| compound | system | functional | mean length of the Ge atom's bonds to the host (in the top atomic layer) [Å] | mean length of the Ge atom's bonds to the host (in the second atomic layer) [Å] | mean length of the Ge atom's bonds to the host (in the third atomic layer (between the dimer rows)) [Å] | mean length of the Ge atom's bonds to the host (in the third atomic layer (under a dimer row)) [Å] | mean length of the Ge atom's bonds to the host (in the fourth atomic layer (between the dimer rows)) [Å] | mean length of the Ge atom's bonds to the host (in the fourth atomic layer (under a dimer row)) [Å] |
|---|---|---|---|---|---|---|---|---|
| Si(001)-(2×1):H | neutral Ge atom on Si's site, cell cross-section 2.36 nm² parallel to the surface | r2SCAN+rVV10 | 2.41 | 2.40 | 2.41 | 2.38 | 2.41 | 2.37 |